NiThO₃ (Pnma, No. 62) by r2SCAN+U → formation enthalpy -2.97 eV per atom